## Fe(C₂H₇NO)(OH)(H₂O)₂⁺ (aq), distorted trigonal bipyramidal, quintet, ligand bound by 1 alcohol OH and 1 amine N, protonated at coordinated alcohol O; ligand, in any protonation state: ethanolamine
ωB97M-V/SMD//B3LYP-D4 with no outer waters results
Wiberg bond order of the Fe–N(amine) bond: 0.22
WBI(Fe–OH), ligand alcohol: 0.12
Fe–hydroxido Wiberg BO: 0.42
lowest Fe–OH2 Wiberg bond index: 0.14
maximum Fe–OH₂ Wiberg bond index: 0.17